Computed values

PBE+D3(BJ) gives a neutral Sn vacancy (next to 1 Ge and 3 Si) in Sn2GeSi in P3m1 (under -0.75% of biaxial strain in the (0001) plane, 36-atom cell, from the pure elements) (remark: doubtful: it includes the strain energy of another functional's geometry) a ΔEf of 1.47 eV.
vdW-DF2 gives MoS2Te2W in Cm (remark: doubtful: it includes the strain energy of another functional's geometry) a formation energy per atom of -0.25 eV atom⁻¹.
DFT (PBEsol) gives IrSi2Ti in Pmc2_1 a near-Fermi-level density of states (DOS, window half-width ≈ 0.2 eV) of 0.612 states/eV per atom.
Experimentally, HgS (phase not stated) has an ionisation energy of 5.9 eV (photoelectric threshold). DFT (PBEsol) gives the (10-10) surface plane of mercury sulfide in P6_3mc (slab thickness = 3.6 Å) an ionisation energy of 5.06 eV.
DFT-LDA gives Ga substituting for Ge (site 2 of 3) in Ge3Si3N8 in Pm (1 in 6) (remark: doubtful) a total spin moment per cell of 0.000 Bohr magnetons and a largest local spin magnetic moment μ_spin of 0.000 Bohr magnetons.
As measured, bulk GeO2 (hexagonal, quartz type, P3121) has a band gap of 6.6 eV. PBE0@PBE gives the (0001) surface of α-quartz GeO2 in P3221 (7.6 Å film) a theoretical VBM–CBM gap of 5.35 eV.
PW91 gives the (001) surface of CrB-type CaSi in Cmcm (11.7 Å film) a theoretical VBM–CBM gap of 0.00 eV.
PBEsol+D3(BJ)+U predicts that Cu substituting for Cd in CdHgSTe in R3m (1 in 7) (remark: doubtful) has a total spin moment per cell of 0.008 Bohr magnetons and a largest local spin magnetic moment μ_spin of 0.001 Bohr magnetons.